First-principles data

Calculations on Ru at the coincidence-site interface joining W(001) to TiN(001) (1 solute per 0.80 nm², 8:9 surface unit cell match, twist angle 45°, TiN strain -0.2% and -0.2%) with DFT-PBEsol (remark: not checked against measurements; an idealized interface, with no sites tried inside the TiN) yield a segregation energy from a substitutional site in bulk W (negative if bound) (most stable site) of -1.55 eV.

With DFT-r2SCAN, we obtain for Re segregated at the Σ5 (310)[001] symmetric tilt grain boundary in bcc W (W substitutional site, 1.2 Å off the boundary plane, 1 solute/0.79 nm²) (remark: this method missed its lab check) a segregation energy from a substitutional site in bulk W (negative if bound) of -0.40 eV.